Computed values

Q: What does r²SCAN give for an O atom (bonded to 3 In and 1 Ga at 1.89 to 2.23 Å) in amorphous In-Ga-Zn oxide (In:Ga:Zn = 2:3:1) (defect-free, quenched sample 3) (remark: such values missed their lab check; a learned potential made the glass)?
A: The quadrupole coupling C_Q of ¹⁷O is -2.54 MHz and the field-gradient asymmetry η is 0.37.

Q: What does PBEsol ΔSCF on r²SCAN+rVV10 geometries give for an N atom (bonded to 2 C and Sn; N-C 1.44 to 1.45 Å, N-Sn 2.03 Å; one of 2 alike) of intact adsorbed Sn(NMe2)4 on TiN(100) (clean surface) (adsorbate coverage of 0.86 per nm²) (remark: not checked against measurements; at best metastable, as a reacted form is lower; the hole is probably overscreened in this small cell)?
A: The core-level N 1s binding-energy shift (relative to N bonded to 2 C and Sn in gaseous Sn(NMe2)4, after adding the adsorbate-free surface's work function) is -1.45 eV.

Task: estimate the HSE06 ΔSCF on r²SCAN+rVV10 geometries result for an F atom (bonded to Hf) of intact adsorbed HfF4 on hydroxylated anatase TiO2(001), with 4.7 terminal OH per nm² (coverage 0.78 per nm²) (remark: its lab check passed, but had no case like this; the real surface's full reconstruction is left out).
Answer: core-level F 1s binding energy (from the vacuum level of the adsorbate-free surface, calibrated to one measured line) 689.69 eV

Q: What does HSE06 give for Ta replacing Hf (Ta_{Hf}) in HfZrO4 [Pc, #7] (total spin moment of 0 μB in the +1 charge state and 1 μB in the 0 charge state) (remark: from an extrapolated curve; such barriers missed their lab check, and real ones can be far lower)?
A: The classical capture barrier from the configuration-coordinate curves (electron capture at charge +1) is 0.01 eV.

Q: What does r²SCAN give for Cl on S's site next to Nb on Mo's site in 2H-MoS2 [P63/mmc] (2H polytype, at the measured lattice, charge 0, atom: Nb with 5 S at 2.43 to 2.44 Å and 1 Cl at 2.50 Å, part of the defect)?
A: The Bader charge of Nb (ground state) is 1.63 e.

Task: estimate the r²SCAN+rVV10 result for the reaction NMe2* → NMe* + CH3* (ligand's decomposition on a metal; following HNMe2 → NMe2* + H) on bare W(110) (1.13 nm² cell) (remark: not checked against measurements).
Answer: reaction energy -1.62 eV and reaction energy (to the product, at the best site found) -1.74 eV

Task: estimate the r²SCAN result for Mo hopping between interstitial positions in TaN [P-62m, #189] (remark: not checked against measurements; may not be converged with the cell's size; a lower path may be missing).
Answer: solution energy at the highest saddle (against bulk Mo) 11.61 eV

Task: estimate the RPBE//rev-vdW-DF2 result for TiBr4 on I-covered, Si-terminated TiSi2(111) (C54 phase, I coverage 5.9 nm⁻²) (surface cell area 1.36 nm²) (remark: the same calculation in rev-vdW-DF2 missed its lab check on clean surfaces; an adsorbed state may be short-lived; the layer has a lower arrangement that the search missed; it binds differently on the clean surface).
Answer: change in adsorption energy from the clean surface (positive if weaker) -0.02 eV

Q: What does HSE06 give for Sn on Zn's site in ZnTe [F-43m] (in its lowest form at each charge) (remark: not checked against measurements)?
A: The relaxation volume (charge +1, Fermi level at the valence band top) is 25.5 Å³, the relaxation volume (charge +1, Fermi level at the conduction band bottom) is 43.0 Å³, the slope of the formation energy with tensile biaxial strain in the (001) plane (charge +1, Fermi level at the valence band top) is -70 meV/% and the slope of the formation energy with tensile strain under uniaxial stress along [110] (charge +1, Fermi level at the valence band top) is -34 meV/%.

Q: What does r²SCAN give for vacancy-mediated Be diffusion in Mo2C [Pbcn, #60] (on the Mo site, paired with a V_Mo, axes a < c < b) (remark: not checked against measurements; activation energies built on it missed their lab check)?
A: The migration barrier (along [001]) is 2.45 eV, the upper bound on the migration barrier (within the (010) plane) is 2.79 eV, the upper bound on the migration barrier (in all three dimensions) is 2.88 eV and the top of the highest hop in which the guest moves (above the lowest guest-vacancy pair) is 1.17 eV.

Q: What does r²SCAN give for Ni replacing Zr (Ni_{Zr}) in baddeleyite (ZrO2) (total spin moment of 1 μB in the -1 charge state and 2 μB in the -2 charge state) (remark: the host also self-traps holes; from an extrapolated curve; such barriers missed their lab check, and real ones can be far lower)?
A: The classical capture barrier from the configuration-coordinate curves (hole capture at charge -2) is 0.03 eV.

Q: What does r²SCAN+rVV10 give for the Co monomer on a monolayer of Pd strained pseudomorphically to Cu(100) (remark: the adatom is partly embedded, or the surface buckles under it; probably depends on the cell's size; the added element's arrangement is assumed)?
A: The energy change on exchange with a surface atom is -0.147 eV.

Task: estimate the r²SCAN result for an O atom (bonded to 3 In; 2.94 Å from the defect) at an O vacancy with one H 3.4 Å away (charge -1; as H on metal; the missing O was bonded to 1 In, 1 Ga and 2 Zn; the metals nearest to the vacant site are In at 1.4 Å, In at 2.1 Å, In at 2.1 Å, Zn at 3.0 Å and Ga at 3.4 Å) in amorphous In-Ga-Zn-O (In:Ga:Zn = 4:2:3) (remark: such values missed their lab check; a learned potential made the glass; metals trap two of the electrons, and in HSE06 such forms are almost never as stable as charge +1).
Answer: quadrupole coupling C_Q of ¹⁷O 4.48 MHz and field-gradient asymmetry η 0.29

Task: estimate the RPBE//rev-vdW-DF2 result for Al(N(CH3)2)Cl2 adsorbed on Al/Cu-terminated η2-CuAl(001) (axes b < c < a) (remark: the same calculation in rev-vdW-DF2 missed its lab check).
Answer: adsorption energy (negative if bound) -1.49 eV and formation energy (against Al(s), CH4(g), NH3(g), HCl(g) and H2(g)) -1.47 eV

Task: estimate the HSE06-D3(BJ)//r²SCAN+rVV10 with a ωB97M-V cluster correction result for the reaction N-Zr(NH2)(NMe2)2* + NH3 → N-Zr(NH2)2(NMe2)* + HNMe2 (co-reactant's ligand exchange; following N-H* + Zr(NMe2)4 → N-Zr(NMe2)3* + HNMe2 and then N-Zr(NMe2)3* + NH3 → N-Zr(NH2)(NMe2)2* + HNMe2; the grafted Zr is bonded to one NH and one NH2 of the surface) on (0001) surface of β-Si3N4 covered with NH2 (6.0 nm⁻²) and NH (6.0 nm⁻²) (1.50 nm² supercell) (remark: r2SCAN+rVV10 missed its lab check on barriers).
Answer: activation barrier (from the adsorbed state) 0.95 eV, transition-state energy (relative to the separated reactants) 0.39 eV, reverse barrier (from the adsorbed products) 0.88 eV and overall barrier (largest rise from any state to a later one, desorption included) 0.95 eV

Task: estimate the PBEsol on HSE06 geometries result for Ag replacing Al (Ag_{Al}) in AlN (charge -1, spin 1/2, about C3v symmetry, nucleus: Ag with 4 N at 2.14 to 2.18 Å, part of the defect, 2.14 Å from the atom with the most spin).
Answer: net spin on the atom (in its Voronoi cell) 0.289 electrons